First-principles data

According to r²SCAN, ordered Mg0.5Cd0.5GeP2 (#82) has a magnetization M of 0.00 μB/atom.
According to HSE06, TlPdSe2 (#166) has a magnetization M of 0.00 μB/atom.
According to r²SCAN, YTiSbO6 (#149) has a magnetization M of 0.00 μB/atom.
At the r²SCAN level, ordered Hf0.5Ti0.5O2 (#88) shows a magnetization M of 0.00 μB/atom.
According to r²SCAN, Rh2WO6 (#162) has a magnetization M of 0.00 μB/atom.
At the r²SCAN level, TaVW5Re (#160) shows a magnetization M of 0.00 μB/atom.
According to HSE06, Tl2TaNbO6 (R3) has a magnetization M of 0.00 μB/atom.
According to r²SCAN, Rb4Au3Cl (#229) has a magnetization M of 0.00 μB/atom.
At the r²SCAN level, ZnBeTe2 (#33) shows a magnetization M of 0.00 μB/atom.
According to r²SCAN, HgS (Pnma) has a magnetization M of 0.00 μB/atom.
According to r2SCAN+rVV10, PbMo3Te3 (Imma) has a magnetization M of 0.00 μB/atom.
According to r2SCAN+rVV10, Cu2ZnSnTe2Se2 (#5) has a magnetization M of 0.00 μB/atom.
At the HSE06 level, Be2Nb2O7 (#2) shows a magnetization M of 0.00 μB/atom.
At the r²SCAN level, TcO3 (Pm-3m) shows a magnetization M of 0.00 μB/atom.
According to r²SCAN, RhPtSi (#216) has a magnetization M of 0.00 μB/atom.
According to r²SCAN, Zn2GeO4 (#31) has a magnetization M of 0.00 μB/atom.
According to r²SCAN, KVWO6 (#19) has a magnetization M of 0.00 μB/atom.
According to r2SCAN+U, Al6W3O16 (P-1) has a magnetization M of 0.00 μB/atom.
At the r2SCAN+U level, Ba10HgPtV6O24 (#143) shows a magnetization M of 0.00 μB/atom.
According to r²SCAN, CaBiTiNbO6 (#146) has a magnetization M of 0.00 μB/atom.
According to r2SCAN+rVV10, alpha-LiMgP has a magnetization M of 0.00 μB/atom.
According to HSE06+D3, NaGeN (#160) has a magnetization M of 0.00 μB/atom.
At the r²SCAN level, FePt2Zn (#123) shows a magnetization M of 0.93 μB/atom.
At the r²SCAN level, RaPb2 (#164) shows a magnetization M of 0.00 μB/atom.
At the r2SCANh level, HfNb4O8 (#64) shows a magnetization M of 0.00 μB/atom.
According to r2SCAN+rVV10, Zn2InOF5 (#4) has a magnetization M of 0.00 μB/atom.
At the r²SCAN level, LuYGaSbO7 (#15) shows a magnetization M of 0.00 μB/atom.
At the r2SCAN+rVV10 level, SnGeTe2 (P63mc) shows a magnetization M of 0.00 μB/atom.
At the r²SCAN level, LaAg4Cd7 (#88) shows a magnetization M of 0.00 μB/atom.
At the r²SCAN level, Fe2PdPt (#123) shows a magnetization M of 1.78 μB/atom.
At the r²SCAN level, YScNbN3 (#156) shows a magnetization M of 0.00 μB/atom.
According to r2SCAN+rVV10, SbAsTe3 (#160) has a magnetization M of 0.00 μB/atom.